Computed values

We ran HISS on interstitial O in the near-interface region of the Al$_2$SiO$_5$/GaN(0001) system (5.4 Å into the GaN from interface 2, the N face, (000-1), of GaN against Al2SiO5, bonded to 4 Ga at charge +2, bonded to 3 Ga at charge -2) (remark: one site in one model; the same calculation in HSE06 missed its lab check) and found that its effective correlation energy U for defect charge q = -1 is -1.61 eV.
When a Si vacancy near the interface of pseudomorphic Ge on Si(001) (3.4 Å into the Si from interface 1, at a site bonded to 4 Si) is calculated with TASK (remark: one site in one model; a nearby site is lower; a lower state of another sort isn't counted; the defect moves or rebonds away from this site; the same calculation in HSE06 missed its lab check), the effective correlation energy U for defect charge q = -1 is 0.06 eV.
We ran HISS on interstitial H near the interface of HfO2/SiO2 on Si0.5Ge0.5(001) strained to Si (0.6 Å into the amorphous SiO2 from interface 1, the upper (001) face of Si0.5Ge0.5 against SiO2, bonded to 1 Ge + 1 Si at charge +1, bonded to 1 Si at charge -1) (remark: one site in one model; its rebonding leaves an atom further out short of a bond; its depth differs with its charge; the same calculation in HSE06 missed its lab check) and found that its effective correlation energy U for defect charge q = 0 is 0.23 eV.
When substitutional N on an O site near the amorphous HfO$_2$/amorphous InGaZn$_4$O$_7$ interface (4.0 Å into the amorphous InGaZn4O7 from interface 2, at a site bonded to 1 Ga + 2 Zn) is calculated with HISS (remark: one site in one model; not converged with the cell's size; the same calculation in HSE06 missed its lab check), the effective correlation energy U for defect charge q = +2 is 1.56 eV, the effective correlation energy U for defect charge q = +1 is -0.62 eV and the effective correlation energy U for defect charge q = 0 is 0.50 eV.
When an As vacancy near the interface of pseudomorphic In0.5Al0.5As on In0.5Ga0.5As(001) (5.1 Å into the In0.5Al0.5As from interface 1, at a site bonded to 2 Al + 2 In) is calculated with HISS (remark: one site in one model; the same calculation in HSE06 missed its lab check), the effective correlation energy U for defect charge q = 0 is -0.09 eV.
When a threefold-coordinated N with a dangling bond (bonded to two Si and one Ga) near Si$_3$N$_4$/Al$_{0.25}$Ga$_{0.75}$N interfaces on polar Al$_{0.25}$Ga$_{0.75}$N faces (1.3 Å into the amorphous Si3N4 from interface 1, the metal face, (0001), of Al0.25Ga0.75N against Si3N4) is calculated with DFT-r2SCAN (remark: one site in one model; the carrier is trapped on other atoms nearby; involves a charge at which the stack's own anions bond to each other; the same calculation in HSE06 missed its lab check), the effective correlation energy U for defect charge q = 0 is 0.31 eV.
When an Al vacancy in the interfacial region of pseudomorphic Al$_{0.25}$Ga$_{0.75}$N on GaN(0001) (1.6 Å into the Al0.25Ga0.75N from interface 1, the Ga face, (0001), of GaN against Al0.25Ga0.75N, at a site bonded to 4 N) is calculated with DFT-r2SCAN (remark: one site in one model; the defect moves or rebonds away from this site; the same calculation in HSE06 missed its lab check), the effective correlation energy U for defect charge q = +3 is 0.69 eV.
When O_i defect in amorphous In-Ga oxide, cation ratio In:Ga = 1:1 (at a site where it rests at charge 0 as a peroxide ion, with O bonded to Ga at 1.90 Å, In at 2.18 Å, In at 2.53 Å, and O bonded to In at 2.13 Å, In at 2.43 Å) is calculated with HSE06 (relaxed in HSE06) (remark: a learned potential made the glass; not checked against measurements, and a related check on crystals missed; one site in one model; a lower form of another sort isn't counted), the U_eff is -0.79 eV.
When N-on-O substitution close to the Al$_2$O$_3$/Al$_{0.25}$Ga$_{0.75}$N(0001) heterointerface (4.7 Å into the amorphous Al2O3 from interface 1, the Ga face, (0001), of Al0.25Ga0.75N against Al2O3, at a site bonded to 3 Al) is calculated with DFT-r2SCAN (remark: one site in one model; includes a wider rearrangement of the stack; the same calculation in HSE06 missed its lab check), the effective correlation energy U for defect charge q = +1 is -0.94 eV and the effective correlation energy U for defect charge q = 0 is 0.96 eV.
When an N vacancy near the interface of SiO2 on Si3N4 (model 2) (6.3 Å into the amorphous Si3N4 from interface 2, at a site bonded to 3 Si) is calculated with TASK (remark: one site in one model; its rebonding leaves an atom further out short of a bond; the same calculation in HSE06 missed its lab check), the effective correlation energy U for defect charge q = +2 is 1.10 eV.
We ran HISS on interstitial oxygen near the interface between amorphous HfO$_2$ and the underlying amorphous In$_2$O$_3$ (3.4 Å into the amorphous HfO2 from interface 2, bonded to 3 Hf + 1 O at charge 0, bonded to 3 Hf at charge -2) (remark: one site in one model; its depth differs with its charge; the same calculation in HSE06 missed its lab check) and found that its effective correlation energy U for defect charge q = -1 is -0.74 eV.
We ran DFT-r2SCAN on interstitial Si near the interface of Si4O5N2 on Si(001) (0.3 Å into the amorphous Si4O5N2 from interface 1, bonded to 1 N + 3 Si at charge +2, bonded to 1 O + 2 Si at charge -2) (remark: one site in one model; includes a wider rearrangement of the stack; the defect moves or rebonds away from this site; not converged with the cell's size; a charge may be bound only by the small cell; the same calculation in HSE06 missed its lab check) and found that its effective correlation energy U for defect charge q = 0 is 3.59 eV.